| Crystal | Space group | System | Method | Remark | Energy relative to the P63mc structure [meV/atom] |
|---|---|---|---|---|---|
| rock-salt silicon carbide | Fm-3m | - | r²SCAN | doubtful: it includes the strain energy of another functional's geometry | 855.6 |
| MoN | P63mc | started as wurtzite | LDA | doubtful: it includes the strain energy of another functional's geometry | 323.6 |
| hexagonal zinc sulfide | - | wurtzite starting geometry | r²SCAN | - | 2.01 |